Calculated properties

Within PBEsol+DMFT, inverse Heusler Mn2CoAl [F-43m] is found to have a calculated electronic band gap of 0.00 eV. Within HSE, MgY2Cu2 [P4/mbm, tetragonal] is found to have a calculated electronic band gap of 0.00 eV.